Computed values

formula, system, functional, remark, result
N diffusion along the Σ3(112)[1-10] symmetric tilt GB in fcc Rh, -, RPBE, the same calculation in r2SCAN missed its lab check, "activation energy for diffusion along [1-10] (including any defect formation energy) 0.39 eV; activation energy for diffusion along [11-1] (including any defect formation energy) 1.24 eV; change in diffusion activation energy from bulk to boundary (direction of lowest activation energy) -0.74 eV; activation energy in the easiest direction minus the bulk value, plus the segregation energy -1.39 eV"
H diffusion within the Σ5 symmetric tilt grain boundary with (210) boundary plane and [001] tilt axis in fcc Cu, -, PBEsol, the same calculation in r2SCAN missed its lab check, "activation energy for diffusion along [001] (including any defect formation energy) 0.23 eV; activation energy for diffusion along [1-20] (including any defect formation energy) 0.41 eV; change in diffusion activation energy from bulk to boundary (direction of lowest activation energy) -0.18 eV; activation energy in the easiest direction minus the bulk value, plus the segregation energy -0.44 eV"
Mg diffusion along the Al Σ5(001) twist GB (fcc), -, r2SCAN, this method missed its lab check, "activation energy for diffusion along [310] (including any defect formation energy) 1.01 eV; activation energy for diffusion along [-130] (including any defect formation energy) 1.00 eV; change in diffusion activation energy from bulk to boundary (direction of lowest activation energy) -0.44 eV; activation energy in the easiest direction minus the bulk value, plus the segregation energy -0.69 eV"
volume diffusion of chlorine in iridium, -, r2SCAN+rVV10, the same calculation in r2SCAN missed its lab check, "diffusion activation energy Q, including any defect formation 3.30 eV"
volume diffusion of chlorine in tungsten, -, PBEsol, the same calculation in r2SCAN missed its lab check, "diffusion activation energy Q, including any defect formation 4.02 eV"
in-plane Ru diffusion at the Rh(111)/TiN(111) coincidence interface (Ti-terminated TiN), "16:13 lattice match, 13.9° rotation, strains of -0.4% and -0.4% in TiN", r2SCAN, "this method missed its lab check; an idealized interface; metastable, as the host can rebuild around the defect", activation energy for diffusion along [-101] (including any defect formation energy) 3.61 eV; activation energy for diffusion along [1-21] (including any defect formation energy) 3.61 eV
Ru bulk diffusion in Mo (bcc), -, r2SCAN, this method missed its lab check, "diffusion activation energy Q, including any defect formation 3.93 eV"
Si self-diffusion along the Σ9 (114)[1-10] symmetric tilt grain boundary in diamond-cubic Si, charge 0, HSE06, not checked against measurements, activation energy for diffusion along [1-10] (including any defect formation energy) 2.83 eV; activation energy for diffusion along [22-1] (including any defect formation energy) 3.49 eV